Computed values

According to rev-vdW-DF2, SiClF on Co/Si-terminated CoSi(100) has a shortest interfacial Si–Co bond, adsorbate Si to surface Co of 2.25 Å, a shortest Si-Si bond length at the adsorbate/surface interface of 2.56 Å, a shortest interfacial Cl–Co bond, adsorbate Cl to surface Co of 2.39 Å, a d_F–Si of the adsorbed species of 1.62 Å and a d_Si–Cl of the adsorbed species of 2.26 Å.
At the rev-vdW-DF2 level, SiH on the (0001) surface of cobalt shows a shortest interfacial Si–Co bond, adsorbate Si to surface Co of 2.23 Å and a d_Si–H of the adsorbed species of 1.50 Å.
At the rev-vdW-DF2 level, SiCl adsorbed on Co/Si-terminated CoSi2(110) shows a shortest interfacial Si–Co bond, adsorbate Si to surface Co of 2.54 Å, a shortest Si-Si bond length at the adsorbate/surface interface of 2.60 Å and a d_Si–Cl of the adsorbed species of 2.08 Å.